Simulation summary

CrPSe4 [P-1] was studied in r²SCAN+rVV10, where its hole effective mass along a equals 1.4 m_0, its hole effective mass at 19° from the b axis equals 4.7 m_0 and its m<sub>h</sub>* (19° from c*) equals 14 m_0.

Within r2SCAN, Sr2Ru2Ga3 [C2/m] is found to have a C<sub>44</sub> of 76.2 GPa, a C<sub>55</sub> of 32.8 GPa, a C<sub>66</sub> of 24.2 GPa, a C<sub>15</sub> of -8.8 GPa, a C<sub>25</sub> of 16.9 GPa and a C<sub>35</sub> of 21.7 GPa.

Within r2SCAN, orthorhombic Ac<sub>2</sub>PtO<sub>4</sub> [Cmce, no. 64] is found to have an average Pt Bader charge of 0.70 e, an average Ac Bader charge of 2.24 e and an average O Bader charge of -1.29 e.

Within r2SCAN, hexagonal CeIrSn [P-62m, no. 189] is found to have a volume of 21.9 Å3/atom.

Within r2SCAN, hexagonal Mg<sub>4</sub>Pt<sub>2</sub>GaAl [P-6m2, no. 187] is found to have a worst-axis ρ<sub>0λ</sub> of 35.9 ×10⁻¹⁶ Ω m².

CrPd5Sb [P4/mmm] was studied in r2SCAN, where its average Bader volume per Cr atom equals 11.2 Å3, its average Bader volume per Pd atom equals 17.4 Å3 and its average Bader volume per Sb atom equals 18.2 Å3.

monoclinic RbCrP<sub>2</sub>Se<sub>4</sub>S<sub>3</sub> [C2, no. 5] was studied in r²SCAN+rVV10, where its m* of holes at 17° from the c-axis equals 3.6 m_0, its hole mass 17° off the bc-plane normal equals 6.8 m_0 and its effective hole mass parallel to b equals 12 m_0.

Within r2SCAN, orthorhombic Mg<sub>4</sub>AgIn<sub>2</sub> [Cmmm, no. 65] is found to have a worst-axis ρ<sub>0λ</sub> of 16.8 ×10⁻¹⁶ Ω m².

orthorhombic Mg<sub>6</sub>Ga<sub>5</sub>Al [Immm, no. 71] was studied in r2SCAN, where its N(E<sub>F</sub>) equals 0.31 per eV per atom.

Within r²SCAN+rVV10, trigonal RbInPaCl<sub>6</sub> [P-31c, no. 163] is found to have a volume of 34.1 Å3/atom.

RbLi3(NO3)4 [R32] was studied in HSE06, where its theoretical minimum direct energy gap equals 4.74 eV and its theoretical band gap with SOC equals 4.74 eV.

Ag2Au3In2 [C2/m] was studied in r2SCAN, where its average Bader volume per Ag atom equals 18.5 Å3, its average Bader volume per Au atom equals 20.9 Å3 and its average Bader volume per In atom equals 18.5 Å3.